Calculated properties

TM run on (0 1 0) Cd5SSeTe3 surface [Cm], 8.9 Å thick (remark: doubtful: it includes the strain energy of another functional's geometry) finished: surface energy γ = 0.3 J/m2
r2SCAN run on Zn3CdS3Se [P3m1], mercury-for-cadmium substitution (next to 4 S), substituted fraction x = 1/8 finished: energy of substitution = 1.2 eV
PBEsol run on Sc2RhGa3 [P63/mmc], (10-10) surface, 9.1 Å film finished: surface energy γ = 1.4 J/m2
PBEsol run on AlIn2PAs2 [I-4m2] finished: CBM effective mass = 0.05 m_0
PBEsol run on AuFe4V [F-43m], neutral vanadium-on-iron antisite defect, cell size N_atoms = 24 (remark: doubtful) finished: average nearest-neighbor outward relaxation at the defect site = -0.006 Å, largest displacement of a host atom = 0.059 Å
r2SCAN run on Al2SiTe [I-42d], (110) surface, 6.3 Å film finished: electron affinity = 5.0 eV
LDA run on BaSc2Te4 [Cmcm], Pb substituting for Sc, 1 in 8 finished: theoretical widest gap in the density of states around EF = 0.242 eV, theoretical energy separation between the highest filled and lowest empty states = 0.000 eV
HISS run on BiYO2I2, 2D form (remark: doubtful) finished: electron affinity = 4.2 eV
PET-MAD-S 1.6 (machine-learned potential) run on (1 0 0) WHfSi surface [Pnma], 10.3 Å thick finished: surface energy γ = 3.4 J/m2
HISS run on GeC [P2/m], 2D form, N = 2 layers finished: electron affinity = 4.2 eV
PBEsol run on MnSb2Te4 [P-1], chromium-for-manganese substitution (site 2 of 2), substituted fraction x = 1/4 (remark: not the ground state; doubtful: the moment doesn't fit the electron count, so bands are partly filled on this k-mesh) finished: total magnetic moment per cell = 18.5 μ_B, maximum atom-resolved spin moment = 4.156 μ_B
PBEsol run on Cr3As [Pm-3n], neutral chromium-on-arsenic antisite defect, cell size N_atoms = 32 finished: average nearest-neighbor outward relaxation at the defect site = -0.019 Å, largest displacement of a host atom = 0.021 Å
LDA run on Fe2CoPt3 [P4/mmm], Ni substituting for Fe (site 2 of 2), 25% Ni finished: density of states within about 0.4 eV of the Fermi energy = 1.215 states/eV per atom, electron spin polarization in an energy window around EF = -34.68 %, total magnetic moment per cell = 14.66 μ_B, maximum atom-resolved spin moment = 2.790 μ_B
BLYP run on BiMgRb [P4/nmm], neutral bismuth vacancy defect, 24-atom simulation cell, with respect to the elemental phases (remark: doubtful: it includes the strain energy of another functional's geometry) finished: defect formation energy = 2.7 eV
GFN1-xTB (tight binding) run on Pt4Zr2S6AsSe5 [P3m1], intermediate pair finished: density of states within about 0.4 eV of the Fermi energy = 0.345 states/eV per atom
PBEsol run on Ni4Ti3Si4 [Immm] finished: enthalpy of formation = -0.8 eV atom⁻¹